Simulation summary

compound  space group  case  method  result
cobalt palladium nickel silicide (CoPd$_{2}$NiSi$_{4}$)  Pm  biaxially strained by -3% in the (001) plane, cell otherwise fixed  PBEsol  density of states N(E) averaged over approximately E$_{F}$ ± 0.4 eV 0.265 states/eV per atom; energy difference ΔE with respect to the unstrained lattice 34.73 meV atom⁻¹; half-trace of the in-plane stress tensor (compression negative) -15.15 GPa
tantalum rhenium telluride (Ta$_{4}$ReTe$_{10}$)  Cm  -  rVV10  density of states N(E) averaged over approximately E$_{F}$ ± 0.4 eV 0.546 states/eV per atom